crystal & space group & case & functional & result \\
\hline
C4CrTi6Zr & P-6m2 & - & DFT (PBE) & density of states within about 0.4 eV of the Fermi level 0.604 states/eV per atom; spin polarisation near the Fermi level 3.48 %; largest spin moment on one atom 2.533 μB \\
BrClPt & Cc & +1.5% biaxial (010) strain at constant perpendicular cell length & rev-vdW-DF2 & hole mass (harmonic mean over directions) 1.763 m_e; energy relative to the unstrained cell 1.705 meV/atom; mean in-plane stress, positive in tension 0.872 GPa \\